First-principles data

a mean-field microkinetic model on r²SCAN+rVV10//rev-vdW-DF2 (worse than guessing on published processes) predicts that thermal ALD of Ru on Ru(0001) from RuOF4, then H2 (doses: 10 Pa for 2 s then 100 Pa for 10 s, with 5 s purges) (remark: this model missed its lab check; self-limited growth) has a net areal density of Ru atoms added per cycle at 400 °C of 0.60 atoms/nm².
a mean-field microkinetic model on optB88-vdW//rev-vdW-DF2 (worse than guessing on published processes) predicts that thermal ALD of RuSi on Ru/Si-terminated CsCl-type RuSi(110) from RuCl4, then SiCl4, then H2 (doses: 10 Pa for 2 s then 100 Pa for 10 s then 100 Pa for 10 s, with 5 s purges) (remark: this model missed its lab check; growth from the precursor alone may be false; self-limited growth, off the film's composition) has a net areal density of Ru atoms added per cycle at 100 °C of 0.88 atoms/nm², a net areal density of Si atoms added per cycle at 100 °C of 0.00 atoms/nm², a net areal density of Ru atoms added per cycle at 200 °C of 2.8 atoms/nm² and a net areal density of Si atoms added per cycle at 200 °C of 0.33 atoms/nm².